{"formula": "a-SiO2 with an OH site density of 4.1 sites/nm²", "case": "reaction O-H* + MoCl5 → O-MoCl4* + HCl at a full inhibitor layer of butyltrihydroxysilane (bound by Si(nBu)(OH)3 + H* → SiC4H11O2* + H2O; 2.8 per nm²), less one molecule per cell,, 1.45 nm² cell, gas at 10 Pa", "xc": "transition-state theory on r2SCAN+rVV10", "remark": "not checked against measurements; one patch of a glass that a learned potential made; the slab has a lower form; with estimated vibrations", "log10 of the prefactor of the reaction from the adsorbed state in s⁻¹ at 400 °C": 13.2, "log10 of the rate constant from the adsorbed state in s⁻¹ at 400 °C": 3.5}